DFT results

When InTeS [Cmcm] is calculated with r²SCAN, the average DOS within approximately ±0.4 eV of the Fermi level is 0.174 states/eV per atom.

We ran PBEsol on Au substituting for Pd in VPdNi4 [F-43m] (1 in 4) and found that its average DOS within approximately ±0.4 eV of the Fermi level is 1.012 states/eV per atom.

When Zr incorporated on the Ti sublattice ($\mathrm{Zr_{Ti}}$) in cubic Ti$_6$PdSn [Pm$\bar{3}$, no. 200] (1 of 24 replaced) is calculated with HSE06, the average DOS within approximately ±0.4 eV of the Fermi level is 0.629 states/eV per atom.

When orthorhombic Ti$_3$NbAl$_6$Pt$_6$ [Pmm2, no. 25] is calculated with PBEsol, the average DOS within approximately ±0.4 eV of the Fermi level is 0.638 states/eV per atom, the polycrystalline shear modulus in the Voigt-Reuss-Hill approximation is 78.66 GPa, the aggregate Young's modulus Y (VRH) is 204.8 GPa, the maximum phonon frequency at Γ (simulation cell) is 342.1 cm⁻¹, the ΔE$_{mix}$ vs. Pmmn Nb$_2$Al$_3$Pt$_3$ and Pmmn Ti$_2$Al$_3$Pt$_3$ is -11.99 meV/atom and the Poisson's ratio (Hill) is 0.302.